r2SCAN gives the hexagonal GaGeMn₄(213̄0) surface (P6̄m2, #187) a surface formation energy of 1.4 J/m2.